formula	case	method	remark	result
unsupported 6-cation-layer (100) slab cleaved from ferroelectric o-Hf0.5Zr0.5O2 (Pca21)	Ps along c, interleaved Hf and Zr atomic layers, double-sided HF adsorption, 1 per side per 26 Å² cell	one-shot HSE06 on r2SCAN+rVV10 orbitals and geometries	this method missed its lab check; sensitive to the arrangement of H; the k-mesh can miss a band edge	IE from the bulk valence band edge (P⁺ face) 8.66 eV; bulk-based ionization potential (IP) of the negative polar face 8.87 eV
unsupported 8-cation-layer (101) slab cleaved from ferroelectric o-HfO2 (Pca21)	c as the polar axis, uptake of 1 HCl per surface in a 36 Å² cell	r2SCAN+rVV10	the same calculation in HSE06 missed its lab check; it may have no barrier to the lower form; sensitive to the arrangement of H; only metastable; the k-mesh can miss a band edge	IE from the bulk valence band edge (P⁺ face) 7.04 eV; bulk-based ionization potential (IP) of the negative polar face 9.34 eV
Pbcn ZrO2 (111) slab in vacuum (5 cation layers)	hkl in the 5.0 × 5.6 × 5.2 Å cell setting, 1 HF/48 Å² adsorbed on each face	r2SCAN+rVV10	not checked against measurements; the Pbcn crystal isn't quite a minimum; it may have no barrier to the lower form; sensitive to the arrangement of H; only metastable; the k-mesh can miss a band edge	IP (average of both sides) 7.69 eV; electron affinity E_vac − EC (avg. of both sides) 2.89 eV; computed band gap Eg (counting any surface states) 4.80 eV